Computed values

compound & case & theory & remark & effective correlation energy U_eff at charge state +1 [eV] \\
\hline
an O vacancy near the interface of amorphous Al2O3 on amorphous InGa3Zn2O8 & 0.7 Å into the amorphous Al2O3 from interface 1, at a site bonded to 3 Al & r2SCAN & one site in one model; a lower structure may be missing; the same calculation in HSE06 missed its lab check & -1.03 \\